Computed values

Crystal, Space group, Case, Method, Remark, Formation energy E_f [eV]
Hf2TiZrC2N2, "P4/mmm, no. 123", "neutral vacancy on the Hf sublattice, 32-atom cell, from the pure elements", GGA-PBEsol, -, 6.93
willemite-II Si3N4, I-43d, "neutral N vacancy, 28-atom cell, N-rich", PBEsol+D3, doubtful: it includes the strain energy of another functional's geometry, 5.81
tetragonal TiPbO3, -, "neutral vacancy on the Pb sublattice, under +2% of biaxial strain in the (001) plane, 40-atom cell, from the pure elements", PET-OMat-S (machine-learned potential), doubtful: it relaxed to a cell whose proportions differ from the given one's by over 8%, 4.10
Fe3Si, Fm-3m, "neutral Fe-on-Si antisite, 32-atom cell, Fe-rich", PET-OMat-S (machine-learned potential), -, 0.32